Computed values

Calculations on ordered Hg0.25Cd0.75S (space group No. 160) with r2SCAN meta-GGA yield a calculated band gap of 0.88 eV. With r2SCAN meta-GGA, we obtain for ordered BaScAgS2Te0.5Se0.5 (space group No. 38) a mean nearest-neighbour (NN) distance of tellurium for a coordination number of 4 of 2.856 Å. With LMBJ, we obtain for ZrSnTe4 (space group I-4) a calculated smallest direct gap of 0.833 eV. With DFT (PBEsol), we obtain for FeRh2In (space group No. 123) (at 6 GPa) a calculated band gap of 0.00 eV. With MN15-L, we obtain for RbCuSe (space group P-6m2) a directional harmonic mean hole mass ⟨1/mh*⟩⁻¹ of 0.380 m_0. Calculations on D022 NbPd3 (ε_biax = -1.5% in the (110) plane, all other strains zero) with PET-OMat-S (machine-learned potential) yield an E_strain of 10.45 meV per atom and an average in-plane normal stress (+ tensile, − compressive) of -7.244 GPa. Calculations on NiAlGe (space group No. 216) (+2.4% uniaxial deformation along [110], cell otherwise fixed) with r2SCAN+SOC yield a N(E) within ~0.2 eV of EF of 0.337 states/eV per atom, a mean Fermi speed of 8.935 10⁵ m/s, an E_strain of 5.493 meV per atom and a uniaxial stress (+ tensile, − compressive) of 5.049 GPa. With DFT (PBEsol), we obtain for MgH2 (space group Fm-3m) a N(E) within ~0.2 eV of EF of 0.085 states/eV per atom, a G_Hill of 21.30 GPa, a modulus of elasticity (Hill average) of 57.30 GPa, an energy relative to the rutile phase of 90.04 meV per atom, a ν (Hill average) of 0.345 and a longitudinal wave speed cL in a polycrystal of 7.361 km/s. With vdW-DF2, we obtain for LaAu2Si2 (space group I4/mmm) a frequency of the lowest Γ-point optical mode (negative values denote imaginary frequencies) of 38.67 cm-1. Calculations on TaNbSi (space group No. 69) with r2SCAN meta-GGA yield a N(E) within ~0.2 eV of EF of 0.560 states/eV per atom, a free-carrier plasma energy averaged over all directions of 3.214 eV and a ρ × λ (directional average) of 19.87 10⁻¹⁶ Ω m². With HSE06 hybrid DFT, we obtain for LaCu2Ag3 (space group No. 191) a N(E) within ~0.2 eV of EF of 0.604 states/eV per atom. Calculations on MgCdZn3S5 (space group R3m) (+1% biaxial strain in the (0001) plane) with HSE06 hybrid DFT yield a calculated band gap of 2.90 eV.